Computed values

Zr3As2, film, in (001) orientation,, thickness ≈ 10 Å, Ta substituted for the outermost Zr | HSEsol | electron work function: 4.20 eV
Nb4Mo (space group I4/m), (100) surface, 10.9 Å film | optB88-vdW | electron work function: 3.58 eV
MoReS4 (space group Pc, No. 7), 2D sheet, 1 layer thick | r²SCAN | electron work function: 4.52 eV
(100) Hf2TiNbN4 surface (space group I-4m2, No. 119), 11.0-Å-thick slab | HSE06 | electron work function: 2.39 eV
(10-10) YbHg3 surface (space group P63/mmc, No. 194), 11.2-Å-thick slab | HSE06 | electron work function: 3.29 eV
(11-20) SrCu surface (space group R-3m, No. 166), 8.5-Å-thick slab | r²SCAN+SOC | electron work function: 2.79 eV
Ba2Pt6AlP (space group R-3m), (11-20) surface, 6.5 Å film | PBEsol | electron work function: 4.45 eV
(100) Pd7AlGe2 surface (space group I4/mmm, No. 139), 8.0-Å-thick slab | optPBE-vdW | electron work function: 4.86 eV
(010) TiMo3 surface (space group Cmmm, No. 65), 4.5-Å-thick slab | TASK | electron work function: 4.20 eV
(100) Au8In surface (space group C2/m, No. 12), 4.3-Å-thick slab | PBEsol | electron work function: 5.13 eV
(110) Rh2Pt surface (space group I4/mmm, No. 139), 9.5-Å-thick slab | HSE06 | electron work function: 5.40 eV
AuBiAs (space group P213), (001) surface, 13.1 Å film | BEEF-vdW | electron work function: 4.49 eV
(100) VCr2Mn surface (space group I4/mmm, No. 139), 6.0-Å-thick slab | PBEsol (remark: doubtful) | electron work function: 4.93 eV
Fe2Co3, (0001) film, about 8 Å thick ({111} on the underlying cubic axes), with Pd for the outermost Co | HSE06 (remark: doubtful: the result may owe much to the strain of another method's geometry) | electron work function: 4.32 eV
Bi2Sb4SeTe8, neutral Te-on-Bi antisite (next to 2 Se and 4 Te) in a sheet, 30-atom cell | HSE06 (remark: doubtful) | electron work function: 4.91 eV
Ba2P (space group Fd-3m), (001) surface, 16.4 Å film | r²SCAN | electron work function: 2.24 eV
(001) YCoAl2 surface (space group Cmcm, No. 63), 10.5-Å-thick slab | HSE06 (remark: doubtful) | electron work function: 3.96 eV
La2Pd6Zn (space group P-3m1), (10-10) surface, 9.9 Å film | PBEsol (remark: doubtful) | electron work function: 3.37 eV
(111) RhNi3 surface (space group Pm-3m, No. 221), 6.2-Å-thick slab | HSE06 (remark: doubtful) | electron work function: 4.28 eV
(001) AuAgSn2 surface (space group P21/m, No. 11), 21.1-Å-thick slab | r²SCAN+SOC | electron work function: 4.24 eV
(110) Sr5MgIn4 surface (space group P4/mmm, No. 123), 5.7-Å-thick slab | PBEsol | electron work function: 2.75 eV
(10-10) Mg2Pd3Sn surface (space group P-3m1, No. 164), 15.6-Å-thick slab | BEEF-vdW | electron work function: 3.99 eV
(010) Sr3Pd2Sn3 surface (space group C2/m, No. 12), 9.3-Å-thick slab | PBEsol | electron work function: 2.89 eV
(010) Ca3Pd2Sn3 surface (space group C2/m, No. 12), 4.6-Å-thick slab | r²SCAN | electron work function: 3.45 eV
ScGaAl, film, in (001) orientation,, roughly 8 angstroms thick, using the ordered phase's crystallographic axes | LDA | electron work function: 3.22 eV
ScNi2B2C, (100) film, about 8 Å thick (on the ordered crystal's own axes), with Co for the outermost Ni | PBEsol | electron work function: 4.54 eV
(100) Zr2Pt2Ga surface (space group C2/c, No. 15), 17.7-Å-thick slab | r²SCAN | electron work function: 3.86 eV
Ta5Te2, 2D sheet | PBEsol | electron work function: 3.79 eV
(101) Au5Zn4Ge surface (space group P4/mmm, No. 123), 9.4-Å-thick slab | PBEsol | electron work function: 4.29 eV
(001) Nb3Al2C surface (space group P4132, No. 213), 8.8-Å-thick slab | r²SCAN+rVV10 | electron work function: 4.00 eV
Zr5RuFe4 (space group P4/mmm), (101) surface, 6.2 Å film | r²SCAN | electron work function: 3.67 eV
Ru4Ir4Co, (100) film, about 8 Å thick (on the ordered crystal's own axes) | MS-B86bl (remark: doubtful) | electron work function: 4.46 eV